DFT results

* Co4Ni5Pt in Amm2: DFT-HSE06 (remark: doubtful: it includes the strain energy of another functional's geometry) formation energy referenced to the I4/mmm phases of Co2Pt3 and Co2Ni3 -31.76 meV/atom